crystal  case  method  heat of solution of Sc on Ta's site [eV]  heat of solution of Sc on Ta's site at saturation [eV]  change of volume by one atom of Sc on Ta's site [Å³]  binding energy of Sc on Ta's site with a vacancy [eV]
C40 TaGe₂  dilute Sc solute  DFT (r2SCAN)  -1.53  0.55  4.2  -0.03